First-principles data

Within LDA, Li2HfBr6 [P-31m] is found to have a calculated min. direct gap of 3.240 eV.